Computed values

At the r²SCAN+rVV10 with HSE06 band edges level, Pnma GdAlO3(100) on P3221 SiO2(10-10), fit 2 (remark: 4f levels left out) shows a ΔE_v (film relative to the substrate) of 1.50 eV and a ΔE_c (film relative to the substrate) of 0.471 eV.
According to r²SCAN, Sc5Si3 on Si(001) has an interfacial energy of 0.861 J m-2.
At the r²SCAN with HSE06 band edges level, Pt on InAs(110) (remark: this method failed a lab check: a barrier's change between two contacts on one III–V crystal; this method failed a lab check: a barrier's change between two nitrides or other such compounds on Si or Ge) shows a Schottky barrier Φ_n of -0.344 eV and a Schottky barrier Φ_p of 0.593 eV.
At the r²SCAN+rVV10 level, P-3m1 CaI2(0001) on R3m InGaZnO4(11-20) shows an ideal work of separation of 0.305 J m-2, a shortest interatomic distance across the interface of 3.17 Å and an interface dipole potential of -0.584 eV.